| formula | space group | method | remark | maximum zone-center phonon frequency (no LO-TO splitting) [cm^-1] |
|---|---|---|---|---|
| Sc5Pt4Zn | P4/mmm | PET-OMat-S (machine-learned potential) | without LO-TO splitting | 282 |
| Ca2Ni2Ga3 | C2/m | MACE-MPA-0 (machine-learned potential) | without LO-TO splitting | 222 |
| Ag2HgGeS3Te | Cm | PET-OMAD-S (machine-learned potential) | without LO-TO splitting | 360 |
| In3GaSe3S | Pmc21 | rVV10 | without LO-TO splitting | 274 |
| Y2Ni3Cu | P63/mmc | DFT (PBEsol) | without LO-TO splitting | 248 |
| BaCa6 | R-3 | PET-MAD-S 1.6 (machine-learned potential) | without LO-TO splitting | 143 |
| Hf6Zr2N | Fm-3m | DFT (PBEsol) | without LO-TO splitting | 491 |
| La2Ni2GeSi | P-6m2 | DFT (PBEsol) | without LO-TO splitting | 317 |
| Zr6C3N2 | C2/m | SevenNet-l3i5 (machine-learned potential) | without LO-TO splitting | 543 |
| CaPd2Sb | Pnma | DFT (PBEsol) | without LO-TO splitting | 230 |
| CdGa2HfO6 | P-3m1 | MACE-MPA-0 (machine-learned potential) | without LO-TO splitting | 691 |
| Ti3Cu2 | I4/mmm | PET-MAD-S 1.6 (machine-learned potential) | without LO-TO splitting | 272 |
| MgB2S4 | I4/m | MACE-MPA-0 (machine-learned potential) | without LO-TO splitting | 743 |
| Ta3W2Mo3 | Immm | DFT (PBEsol) | without LO-TO splitting | 250 |
| InAlSe2 | P-1 | PET-MAD-S 1.6 (machine-learned potential) | without LO-TO splitting | 429 |
| W8Mo | I4/mmm | PET-OMat-S (machine-learned potential) | without LO-TO splitting | 235 |
| La5SiTe4 | I4/m | DFT (PBEsol) | without LO-TO splitting | 249 |
| Ti4In3 | P63/m | DFT (PBEsol) | without LO-TO splitting | 253 |
| LaNi2In | P63/mmc | PET-OMat-S (machine-learned potential) | without LO-TO splitting | 204 |
| V2TaNb2C5 | C2/m | PET-OMat-S (machine-learned potential) | without LO-TO splitting | 743 |
| Pb3Sn3SeTe5 | P2/m | DFT (PBEsol) | without LO-TO splitting | 132 |
| Ir2PdSn4 | R-3m | DFT (PBEsol) | without LO-TO splitting | 193 |
| SrCu4Ga4 | I4/m | PET-OMat-S (machine-learned potential) | without LO-TO splitting | 262 |
| Pb4SnSeTe4 | R-3m | PET-OMat-S (machine-learned potential) | without LO-TO splitting | 140 |
| Pb5HgTe6 | C2/m | DFT (PBEsol) | without LO-TO splitting | 110 |
| PtCu3Zn | C2/m | PET-MAD-S 1.6 (machine-learned potential) | without LO-TO splitting | 222 |
| Fe2Co3Ge | P-3m1 | PET-OMat-S (machine-learned potential) | without LO-TO splitting | 254 |
| Ca2MgSbBi | Cmc21 | PET-OMat-S+D3(BJ) (machine-learned potential) | without LO-TO splitting | 264 |
| HfCoNiGa | F-43m | PET-OMat-S (machine-learned potential) | without LO-TO splitting | 198 |
| Ti4Fe5Ga | P4/mmm | DFT (PBEsol) | without LO-TO splitting | 390 |
| IrNi3Se8 | P-3m1 | rVV10 | without LO-TO splitting | 251 |
| Zr2CuZn6 | P-3m1 | PET-OMAD-S (machine-learned potential) | without LO-TO splitting | 275 |